r2SCAN+rVV10 predicts that a free-standing (001) slab of tetragonal (P42/nmc) Hf0.5Zr0.5O2 with 8 cation layers (indexing cell 3.6 × 3.6 × 5.2 Å, alternate-plane Hf/Zr order, substitution per face: 2 × (2 F for one O) per 26 Å²) (remark: not checked against measurements; it may have no barrier to the lower form; only metastable) has a distance between cation planes 1 and 2, counting from the side with the higher vacuum potential of 2.787 Å, a distance between cation planes 2 and 3, counting from the side with the higher vacuum potential of 2.566 Å, a distance between cation planes 3 and 4, counting from the side with the higher vacuum potential of 2.577 Å, a distance between cation planes 4 and 5, counting from the side with the higher vacuum potential of 2.580 Å, a distance between cation planes 5 and 6, counting from the side with the higher vacuum potential of 2.576 Å and a distance between cation planes 6 and 7, counting from the side with the higher vacuum potential of 2.563 Å.

r2SCAN+rVV10 predicts that an unsupported w-GaN(0001) film (P6_3mc, 6 cation layers) (2×2 slab, positive and negative faces covered with NH2⁻ and H⁺, respectively, at 2 per 35 Å² each) (remark: not checked against measurements) has a cation sublattice layer spacing L1–L2 (L1 at the positive face of the polarization P) of 2.581 Å, a cation sublattice layer spacing L2–L3 (L1 at the positive face of the polarization P) of 2.585 Å, a cation sublattice layer spacing L3–L4 (L1 at the positive face of the polarization P) of 2.578 Å, a cation sublattice layer spacing L4–L5 (L1 at the positive face of the polarization P) of 2.578 Å and a cation sublattice layer spacing L5–L6 (L1 at the positive face of the polarization P) of 2.583 Å.